Within r²SCAN and r²SCAN+rVV10, Rb6HgSe4 (P6_3mc) is found to have an electronic permittivity of 3.89, an ionic permittivity of 3.60, a refractive index of 1.97, a birefringence of 0.024, a reflectance below the gap of 0.107 and an electronic polarisability of 47.3 Å³ per formula unit.
high-pressure orthorhombic FeP4 was studied in r²SCAN, where its electronic permittivity equals 17.3, its ionic permittivity equals 5.41, its refractive index equals 4.15, its birefringence equals 0.208, its reflectance below the gap equals 0.374 and its electronic polarisability equals 14.2 Å³ per formula unit.
Within HSE, Ba2In2O5 (I-42m) is found to have an electronic permittivity of 3.86, a refractive index of 1.96, a birefringence of 0.027, a reflectance below the gap of 0.106 and an electronic polarisability of 18.2 Å³ per formula unit.
RuSbS (P2_1/c) was studied in HSE, where its electronic permittivity equals 16.0, its refractive index equals 4.00, its birefringence equals 0.153, its reflectance below the gap equals 0.360 and its electronic polarisability equals 11.0 Å³ per formula unit.
Within r²SCAN, MgB7 (Imma) is found to have an electronic permittivity of 8.62, a refractive index of 2.94, a birefringence of 0.050, a reflectance below the gap of 0.242, an electronic polarisability of 10.8 Å³ per formula unit and a highest polar longitudinal frequency of 1010 cm-1.
Tl2SnS3 (C2/m) was studied in r²SCAN and r²SCAN+rVV10, where its electronic permittivity equals 7.57, its refractive index equals 2.75, its birefringence equals 0.102, its reflectance below the gap equals 0.218, its electronic polarisability equals 26.7 Å³ per formula unit and its highest polar longitudinal frequency equals 380 cm-1.
Within HSE, monoclinic MnSO3·3H2O is found to have an electronic permittivity of 2.58, a refractive index of 1.61, a birefringence of 0.045, a reflectance below the gap of 0.054 and an electronic polarisability of 10.3 Å³ per formula unit. As measured, MnSO3(H2O)3 (gravegliaite, Pnma) has a refractive index of 1.596 (single crystal, at 589 nm, middle principal value).
Within HSE, CuGa2O(SeO3)3 (Pmna) is found to have an electronic permittivity of 3.41, a refractive index of 1.85, a birefringence of 0.120, a reflectance below the gap of 0.088 and an electronic polarisability of 22.5 Å³ per formula unit.
Within HSE, MgZnTe2 (Pmn2_1) is found to have an electronic permittivity of 6.04, a refractive index of 2.46, a birefringence of 0.039, a reflectance below the gap of 0.178 and an electronic polarisability of 18.4 Å³ per formula unit.
Li2NiW2O8 (P-1) was studied in r²SCAN+U and HSE06, where its electronic permittivity equals 4.18, its ionic permittivity equals 9.03, its refractive index equals 2.05, its birefringence equals 0.100, its reflectance below the gap equals 0.118 and its electronic polarisability equals 16.5 Å³ per formula unit.
Within r²SCAN and HSE06, KGdMo2O8 (P-1) is found to have an electronic permittivity of 3.43, an ionic permittivity of 6.57, a refractive index of 1.85, a birefringence of 0.089, a reflectance below the gap of 0.089 and an electronic polarisability of 18.5 Å³ per formula unit.
Within HSE, Tm2OS2 (P2_1/c) is found to have an electronic permittivity of 5.51, a refractive index of 2.35, a birefringence of 0.080, a reflectance below the gap of 0.162 and an electronic polarisability of 13.1 Å³ per formula unit.
Within HSE, Th3P4 (I-43d) is found to have an electronic permittivity of 17.6, a refractive index of 4.20, a birefringence of 0.000, a reflectance below the gap of 0.378 and an electronic polarisability of 33.0 Å³ per formula unit.
cubic elpasolite Cs2KYF6 was studied in HSE, where its electronic permittivity equals 2.09, its refractive index equals 1.44, its birefringence equals 0.000, its reflectance below the gap equals 0.033 and its electronic polarisability equals 13.3 Å³ per formula unit.
Within HSE, Sr2CaPtO6 (P21/c) is found to have an electronic permittivity of 7.28, a refractive index of 2.70, a birefringence of 0.162, a reflectance below the gap of 0.211 and an electronic polarisability of 22.3 Å³ per formula unit.
Within HSE, CuCoCrF6 (P-31c) is found to have an electronic permittivity of 2.83, a refractive index of 1.68, a birefringence of 0.056, a reflectance below the gap of 0.065 and an electronic polarisability of 9.68 Å³ per formula unit.
Sr4HfZr3O12 (P-1) was studied in HSE, where its electronic permittivity equals 3.98, its refractive index equals 1.99, its birefringence equals 0.008, its reflectance below the gap equals 0.110 and its electronic polarisability equals 32.9 Å³ per formula unit.
Ga2AlVO6 (C2/c) was studied in r²SCAN+U and HSE06, where its electronic permittivity equals 3.68, its ionic permittivity equals 6.23, its refractive index equals 1.92, its birefringence equals 0.066, its reflectance below the gap equals 0.099 and its electronic polarisability equals 11.6 Å³ per formula unit.
Within r²SCAN+U and HSE06, Sr3Mn2TaO9 (P-3m1) is found to have an electronic permittivity of 7.44, an ionic permittivity of 22.8, a refractive index of 2.73, a birefringence of 0.075, a reflectance below the gap of 0.215 and an electronic polarisability of 29.3 Å³ per formula unit.
CaPdSeO6 (P312) was studied in HSE, where its electronic permittivity equals 4.48, its refractive index equals 2.12, its birefringence equals 0.507, its reflectance below the gap equals 0.128 and its electronic polarisability equals 13.9 Å³ per formula unit.
PdGeO4 (C2/m) was studied in HSE, where its electronic permittivity equals 5.47, its refractive index equals 2.34, its birefringence equals 0.902, its reflectance below the gap equals 0.161 and its electronic polarisability equals 9.45 Å³ per formula unit.
Within r²SCAN+U and HSE06, NiMnF6 (R-3) is found to have an electronic permittivity of 2.92, an ionic permittivity of 2.59, a refractive index of 1.71, a birefringence of 0.033, a reflectance below the gap of 0.069 and an electronic polarisability of 8.55 Å³ per formula unit.
TaVO4 (C2/m) was studied in HSE, where its electronic permittivity equals 4.28, its refractive index equals 2.07, its birefringence equals 0.116, its reflectance below the gap equals 0.121 and its electronic polarisability equals 9.58 Å³ per formula unit.
Within HSE, Sr2GaIrO6 (C2/m) is found to have an electronic permittivity of 5.63, a refractive index of 2.37, a birefringence of 0.025, a reflectance below the gap of 0.166 and an electronic polarisability of 17.3 Å³ per formula unit.
RbNaS (P4/nmm) was studied in HSE, where its electronic permittivity equals 3.28, its refractive index equals 1.81, its birefringence equals 0.005, its reflectance below the gap equals 0.083 and its electronic polarisability equals 8.41 Å³ per formula unit.
Within HSE, Cs2AgSbCl6 double perovskite (Fm-3m) is found to have an electronic permittivity of 3.94, a refractive index of 1.99, a birefringence of 0.000, a reflectance below the gap of 0.109 and an electronic polarisability of 35.4 Å³ per formula unit.
Cd2TeS (P3m1) was studied in r²SCAN and r²SCAN+rVV10, where its electronic permittivity equals 6.68, its ionic permittivity equals 3.50, its refractive index equals 2.58, its birefringence equals 0.000, its reflectance below the gap equals 0.195 and its electronic polarisability equals 18.5 Å³ per formula unit.
Within HSE, Na5InS4 (P2_1/m) is found to have an electronic permittivity of 3.66, a refractive index of 1.91, a birefringence of 0.040, a reflectance below the gap of 0.098 and an electronic polarisability of 26.0 Å³ per formula unit.
Within HSE, Cs2Li3I5 (C2/m) is found to have an electronic permittivity of 3.15, a refractive index of 1.77, a birefringence of 0.016, a reflectance below the gap of 0.078 and an electronic polarisability of 37.7 Å³ per formula unit.
Within HSE, SmSF (P4/nmm) is found to have an electronic permittivity of 5.14, a refractive index of 2.27, a birefringence of 0.270, a reflectance below the gap of 0.150 and an electronic polarisability of 7.15 Å³ per formula unit.
Within HSE, AgInSiSe4 (I-4) is found to have an electronic permittivity of 6.72, a refractive index of 2.59, a birefringence of 0.014, a reflectance below the gap of 0.196 and an electronic polarisability of 27.8 Å³ per formula unit.
Within HSE, Pr3Sb5O12 (I-43m) is found to have an electronic permittivity of 4.30, a refractive index of 2.07, a birefringence of 0.000, a reflectance below the gap of 0.122 and an electronic polarisability of 42.9 Å³ per formula unit.